Computed values

PuHCl6 (C2/c) was studied in r2SCAN+rVV10 shifted to the HSE06 gap, where its long-wavelength refractive index equals 1.95, its high-frequency relative permittivity equals 3.80, its refractive index at 589 nm equals 2.17, its long-wavelength Δn equals 0.256, its Δn(589 nm) equals 0.376 and its absorption threshold for vertical transitions at α = 1 μm⁻¹ equals 2.29 eV.
Within r2SCAN+rVV10 shifted to the HSE06 gap, Cs3Al2As3 (P21/m) is found to have a long-wavelength refractive index of 2.61, a high-frequency relative permittivity of 6.79, a refractive index at 589 nm of 2.98, a long-wavelength Δn of 0.130, a Δn(589 nm) of 0.299 and an absorption threshold for vertical transitions at α = 1 μm⁻¹ of 2.04 eV.